According to RPBE ΔSCF on r²SCAN+rVV10 geometries, a surface Ru atom (bonded to 6 Al and 4 Ru, and to Xe of the adsorbate; level with the adsorbate-free surface's top heavy atom) beside reacted XeF2 (split into Xe (on Ru), F (on Al) and F (on Al and Ru)) on clean RuAl(110) (adsorbed at an areal density of 1.00/nm²) (remark: its lab check passed, but had no case like this; its calibration, in a metal, may not carry over; other products may be lower) has a binding energy of the Ru 3d5/2 photoemission line (zero at the Fermi level, calibrated using one measured line) of 278.62 eV.
According to rev-vdW-DF2//PBE0-D3(BJ), the gas-phase reaction Sc2Cl6 → 2 ScCl3 (remark: not checked against measurements) has an enthalpy change of dissociation at 298 K of 187.7 kJ mol⁻¹.
According to LAK + Boltzmann transport with a constant mean free path, Nb3Ru5B2 (P4/mbm, No. 127) (after r2SCAN structural relaxation) (remark: the same calculation in r2SCAN missed its lab check; so anisotropic that a polycrystal's value can lie far from the mean) has an ordinary RH at 295 K (H ∥ a, low-field limit, negative if electron-like) of 5.15 ×10⁻¹⁰ m³/C, an ordinary Hall coefficient R0 in the low-field limit (T = 295 K, H ∥ c, negative for electrons) of 87.9 ×10⁻¹⁰ m³/C and an ordinary Hall effect (OHE) coefficient averaged over orientations at 295 K (weak field, negative for electrons) of 32.7 ×10⁻¹⁰ m³/C.
According to LAK + Boltzmann transport with a constant relaxation time, CaGe (Cmcm, No. 63) (structure optimized with r2SCAN, axes chosen so that b > a > c) (remark: the same calculation in r2SCAN missed its lab check on Hall coefficients for a constant mean free path; the mean Hall coefficient's sign depends on the scattering that is assumed; so anisotropic that a polycrystal's value can lie far from the mean) has an ordinary RH at 295 K (H ∥ a, low-field limit, negative if electron-like) of -4.59 ×10⁻¹⁰ m³/C, an initial slope dρ_H/dB of the ordinary Hall resistivity for B ∥ b at 295 K (negative if electron-like) of 15.8 ×10⁻¹⁰ m³/C, an ordinary Hall coefficient R0 in the low-field limit (T = 295 K, H ∥ c, negative for electrons) of 3.69 ×10⁻¹⁰ m³/C and an ordinary Hall effect (OHE) coefficient averaged over orientations at 295 K (weak field, negative for electrons) of 4.97 ×10⁻¹⁰ m³/C.
According to PBE0-D3(BJ)//ωB97X-D3(BJ), the gas-phase ligand exchange Ni(CH2CHCH2)Cp + Zn(C2H5)2 → Ni(C2H5)Cp + Zn(CH2CHCH2)(C2H5) (remark: not checked against measurements; the saddle lies below the separated products) has an enthalpy of the singlet transition state relative to the separated reactants at 298 K of 6.2 kJ mol⁻¹.
At the ωB97M(2)//PBE0-D3(BJ) level, the gas-phase reaction Hf(OMe)4(PH3) → Hf(OMe)4 + PH3 (remark: not checked against measurements) shows a BDE_298 of 12.2 kJ mol⁻¹.
According to r²SCAN, one added water molecule (whole or as two hydroxyls) in amorphous In-Ga-Zn oxide (In:Ga:Zn = 10:1:1) (at a site beside a void where it rests at charge 0 as two hydroxyls, with O bonded to In at 2.26 Å, In at 2.32 Å, In at 2.33 Å, and O bonded to In at 2.15 Å, In at 2.18 Å, Fermi level at the conduction band minimum, against water vapour) (remark: a learned potential made the glass; not checked against measurements, and a related check on crystals missed; without dispersion; one site in one model) has a formation energy at charge 0 of -1.48 eV.
At the LAK ΔSCF on r²SCAN geometries level, a Ga atom (with a share of the trapped electrons; neighbours O at 1.83, 1.88 and 1.98 Å; nearest metal Ga at 2.44 Å; 1.7 Å from the defect) at an O vacancy holding one H (charge -1; as H on metal; the missing O was bonded to 3 Ga; nearest metals Ga at 1.5 Å, Ga at 1.7 Å, Ga at 1.9 Å, Ga at 3.3 Å and Ga at 3.5 Å) in amorphous Ga-Zn-O with Ga:Zn = 5:1 (remark: not checked against measurements; a learned potential made the glass; metals trap two of the electrons, and in HSE06 such forms are almost never as stable as charge +1; without the cell's charged background, about 0.2 eV higher per unit of positive charge) shows a Ga 2p core-level binding energy shift relative to the Ga average in the defect-free film of -0.57 eV.
According to scalar-relativistic Hartree-Fock, an isolated neutral Ge–Cd atom pair (lowest-energy electronic solution found, vs. two non-interacting atoms) (remark: not checked against measurements; the basis may hold a barely bound electron too tightly) has a V(r = 0.35 Å) of 6338.1 eV.
According to ωB97M-V//ωB97X-D3(BJ), CF3⁻ formation from gaseous C2F5I by electron-induced ion-pair dissociation, leaving CF2I⁺ (parent molecule: pentafluoroiodoethane) (remark: not checked against measurements) has a 0 K thermochemical threshold energy of 10.12 eV.
According to transition-state theory on HSE06-D3(BJ)//r²SCAN+rVV10, the reaction N-H* + SiMe3(NMe2) → N-SiMe3* + HNMe2 (SiMe3(NMe2) = (dimethylamino)trimethylsilane) on amorphous Si3N4 surface with 4.3 NH2 nm⁻² and 4.3 NH nm⁻² (supercell area 1.16 nm², p_gas = 10 Pa) (remark: r2SCAN+rVV10 missed its lab check on sticking probabilities; its edge-sharing tetrahedra may be unusually reactive; one patch of a glass that a learned potential made; the slab has a lower form) has an Arrhenius activation energy referenced to the adsorbed state at 250 °C of 1.34 eV, a log10 of the rate constant from the adsorbed state in s⁻¹ at 250 °C of -1.5, a log10 of the rate constant of the reverse reaction in s⁻¹ at 250 °C of -4.6 and a log10 of the reaction probability per impingement at T = 250 °C of -13.0.
At the rev-vdW-DF2 level, the reaction 1/4 Ni2Si(s) + SiHCl3(g) → 1/2 NiSi(s) + 3/4 SiCl4(g) + 1/2 H2(g) (remark: not checked against measurements) shows a ΔE_elec of reaction of -0.10 eV, a ΔrG at 200 °C, pi = 1 bar for every gas of -0.16 eV, a ΔrG at 300 °C, pi = 1 bar for every gas of -0.17 eV and a ΔrG at 400 °C, pi = 1 bar for every gas of -0.18 eV.
According to a collision-limit estimate on ωB97M(2)//PBE0-D3(BJ), the gas-phase reaction ZnH(CF3) → Zn(CF3) + H (remark: not checked against measurements) has an upper bound on log10(k∞/s⁻¹) at 200 °C of -20.1, an upper bound on log10(k∞/s⁻¹) at 300 °C of -13.7 and an upper bound on log10(k∞/s⁻¹) at 400 °C of -9.2.
At the PBEsol ΔSCF on r²SCAN+rVV10 geometries level, a C atom (bonded to 3 H and Al; one of 2 alike) of intact adsorbed AlMe2Cl on clean amorphous InGaZnO4 (adsorbed at an areal density of 0.86/nm²) (remark: not checked against measurements; one small patch, and a learned potential made the glass; at best metastable, as a reacted form is lower) shows a C 1s binding energy shift relative to C bonded to 3 H and Al in gas-phase AlMe2Cl of -0.95 eV.
At the r²SCAN level, a Zn atom (bonded to 5 O; 2.70 Å from the defect) at an O vacancy (charge +2; the missing O was bonded to 3 In and 1 Zn; nearest metals In at 2.3 Å, In at 2.4 Å, In at 2.4 Å, Zn at 2.7 Å and Ga at 3.6 Å) in amorphous In-Ga-Zn oxide (In:Ga:Zn = 4:1:1) (remark: not checked against measurements; a learned potential made the glass; includes a lasting rearrangement of the glass; without the cell's charged background, about 0.2 eV higher per unit of positive charge; with the core hole its sign may differ) shows an initial-state contribution to the Zn 1s binding energy shift from the average over Zn atoms in the defect-free film of 0.00 eV and a change in the atom's initial-state Zn 1s binding energy on introducing the defect of 0.40 eV.
According to r²SCAN+rVV10, one He atom in amorphous fluorinated silicon oxide (SiOF) with 7 at.% fluorine (simulation cell Si36F8O68) (TS, bottleneck of a single cell, ring of 9 Si + 9 O, center 1.73 Å from nearest unperturbed host atom, min. contact He–F 2.23 Å) (remark: the glass is a bond-switching model) has a highest harmonic vibrational wavenumber of the guest in the rigid glass of 410 1/cm and an ω_harm of the guest (2nd highest mode, fixed host) of 250 1/cm.